Calculated properties

α-cristobalite SiO2(101) surface with 4.9 single silanol groups per nm², band of the torsion of OH bonded to Si (one mode per cell) at the reacting site after the step O-H* + SiMe3(OEt) → O-SiMe2(OEt)* + CH4, supercell cross-section 1.6 nm²
functional: rev-vdW-DF2
remark: not checked against measurements; the product may have lower forms; less sure, as it couples to atoms that were held
out-of-plane IR intensity per cell: 4.1 km/mol